Relaxed structures from a DFT study of the aqueous cleavage of the Si-P bond of SiH2(OH)-PH2 (a cluster model of phosphorus-doped silicon) by OH⁻ with N(CH3)4⁺; 3 further explicit waters, its parts already together

They can include metastable forms and fragments. Learned potentials proposed many of the starting structures.

The reactants' complex (4 C, 24 H, 1 N, 5 O, 1 P and 1 Si atoms, singlet), relaxed in B3LYP-D4 in a continuum of water:
36
pbc="F F F"
O 0.295 -2.212 0.1
Si -0.905 -2.78 -0.807
P -2.932 -2.12 0.019
O 2.513 -1.013 -0.657
C 0.829 2.323 0.15
N -0.48 2.155 -0.562
C -0.791 3.398 -1.338
C -0.389 0.988 -1.499
C -1.566 1.905 0.441
O 2.748 -0.308 2.069
O 1.87 -3.797 1.572
O -0.011 -0.837 2.323
H 1.655 -1.491 -0.44
H -0.977 -4.275 -0.823
H -0.789 -2.35 -2.235
H -2.896 -0.813 -0.536
H -3.687 -2.68 -1.05
H 3.134 -1.714 -0.902
H 0.747 3.18 0.829
H 1.611 2.5 -0.598
H 1.04 1.407 0.712
H 0.012 3.565 -2.065
H -1.749 3.256 -1.854
H -0.855 4.239 -0.638
H -0.15 0.094 -0.914
H 0.404 1.189 -2.228
H -1.355 0.869 -2.003
H -2.513 1.782 -0.096
H -1.321 0.995 0.999
H -1.618 2.767 1.117
H 2.788 -0.523 1.111
H 1.8 -0.453 2.285
H 1.267 -3.23 1.013
H 2.447 -3.159 2.016
H -0.215 -1.483 3.015
H 0.041 -1.375 1.475

The products' complex (4 C, 24 H, 1 N, 5 O, 1 P and 1 Si atoms, singlet), relaxed in B3LYP-D4 in a continuum of water:
36
pbc="F F F"
O 2.426 -1.042 1.223
Si 2.966 -1.482 -0.293
P -0.911 2.752 -2.581
O 0.32 -1.165 -2.932
C -1.158 -2.06 0.578
N -1.518 -0.703 1.105
C -0.901 0.348 0.233
C -3.008 -0.543 1.102
C -1.001 -0.559 2.505
O 2.43 -0.563 -1.485
O 2.169 2.005 -1.083
O 2.197 1.683 1.604
H -1.497 1.594 -3.155
H 4.465 -1.484 -0.242
H 2.527 -2.906 -0.403
H -1.175 3.598 -3.689
H -2.064 3.129 -1.845
H 1.115 -0.934 -2.356
H -1.625 -2.817 1.218
H -0.068 -2.161 0.598
H -1.53 -2.143 -0.45
H -1.308 0.238 -0.778
H 0.183 0.201 0.223
H -1.152 1.334 0.642
H -3.251 0.456 1.482
H -3.367 -0.659 0.073
H -3.442 -1.315 1.748
H 0.088 -0.676 2.487
H -1.273 0.437 2.875
H -1.46 -1.336 3.127
H -0.307 -0.443 -2.788
H 2.264 1.014 -1.274
H 1.309 2.26 -1.463
H 2.17 1.91 0.636
H 2.386 -0.074 1.419
H 3.002 2.106 1.939

An intermediate (4 C, 24 H, 1 N, 5 O, 1 P and 1 Si atoms, singlet), relaxed in B3LYP-D4 in a continuum of water:
36
pbc="F F F"
O -1.276 -1.867 0.324
Si -1.709 -1.445 1.922
P -3.694 -0.152 1.129
O 1.984 -0.735 2.679
C -0.589 2.949 -1.475
N 0.247 1.726 -1.249
C 1.647 1.98 -1.72
C 0.265 1.4 0.215
C -0.334 0.575 -2.014
O 0.972 -2.794 -0.864
O -0.244 -2.218 2.558
O 3.069 -1.252 0.153
H -1.907 -1.551 -0.338
H -2.666 -2.348 2.628
H -1.304 -0.173 2.591
H -3.089 0.741 0.196
H -4.245 -0.996 0.118
H 2.507 -1.076 3.42
H -1.608 2.741 -1.127
H -0.59 3.178 -2.547
H -0.154 3.779 -0.906
H 2.244 1.079 -1.538
H 2.056 2.828 -1.157
H 1.617 2.211 -2.792
H -0.766 1.235 0.544
H 0.864 0.495 0.364
H 0.708 2.246 0.754
H -1.353 0.397 -1.651
H 0.289 -0.308 -1.841
H -0.345 0.837 -3.078
H 1.061 -3.726 -0.616
H 0.153 -2.481 -0.399
H 1.164 -1.305 2.657
H -0.073 -3.115 2.233
H 2.353 -1.808 -0.23
H 2.744 -1.045 1.058

An intermediate (4 C, 24 H, 1 N, 5 O, 1 P and 1 Si atoms, singlet), relaxed in B3LYP-D4 in a continuum of water:
36
pbc="F F F"
O -1.267 -1.957 -3.412
Si -0.549 -2.767 -2.173
P -1.52 1.179 -2.705
O 1.046 -2.404 -1.992
C -0.706 0.378 0.851
N -0.066 -0.387 1.972
C 0.348 0.563 3.053
C 1.14 -1.116 1.459
C -1.049 -1.377 2.522
O 1.641 0.215 -2.088
O 0.243 3.516 -1.179
O 2.409 2.136 -0.231
H -0.353 3.89 -0.511
H -1.274 -2.476 -0.909
H -0.612 -4.209 -2.495
H -2.593 1.197 -1.768
H -2.231 1.876 -3.723
H 1.306 -1.444 -1.934
H -0.998 -0.33 0.07
H -1.587 0.899 1.244
H 0.021 1.096 0.46
H 0.806 -0.012 3.867
H 1.072 1.273 2.634
H -0.542 1.093 3.412
H 1.592 -1.666 2.293
H 0.822 -1.805 0.67
H 1.846 -0.381 1.057
H -0.567 -1.93 3.337
H -1.922 -0.829 2.895
H -1.342 -2.059 1.716
H 0.769 0.605 -2.31
H -1.421 -0.968 -3.261
H -0.314 2.836 -1.661
H 1.623 2.681 -0.49
H 2.25 1.894 0.694
H 1.981 0.791 -1.363
